DFT results

When Sn_Si-C_i in Si (charge -1, spin 1/2, about Cs symmetry, nucleus: Si with 4 Si at 2.35 to 2.36 Å, 4.17 Å from the atom with the most spin) is calculated with HSE06 (remark: probably depends on the cell's size; the isotropic part lacks core polarization), the isotropic ²⁹Si hyperfine coupling a is -21.7 MHz and the axial ²⁹Si hyperfine coupling b (A∥ = a + 2b) is -0.23 MHz.